Calculated properties

crystal  space group  system  theory  mean-field Curie temperature from disordered spins [K]
Cr2S3  No. 167  transition: Curie  r²SCAN disordered spins, mean field  320
FeMnAs  No. 189  transition: Curie  PBE disordered spins, mean field  963
MnPtBe2  Fm-3m  transition: Curie  PBE disordered spins, mean field  580